Within PBEsol on HSE06 geometries, chlorine at the carbon position neighboring vanadium at the silicon position in 4H-SiC (4H polytype, charge +1, spin 3/2, on the quasi-cubic site of C and the quasi-cubic site of Si, about Cs symmetry, nucleus: Si with 4 C at 1.85 to 1.93 Å, 2.69 Å from the atom with the most spin) is found to have a Voronoi spin population of the atom of 0.026 electrons.

The zirconium–zirconium complex (Zr_Hf–Zr_Hf) in monoclinic HfO2 (P2_1/c) (charge -1, spin 1/2, about C1 symmetry, nucleus: Zr with 7 O at 2.09 to 2.30 Å, part of the defect and with the most spin) was studied in DD-PBE0 on HSE06 geometries, where its Voronoi spin population of the atom equals 0.315 electrons.